Computed values

We ran DFT-HSE06 on Co2MgSi (space group Fm-3m) and found that its theoretical energy band gap is 0.0 eV.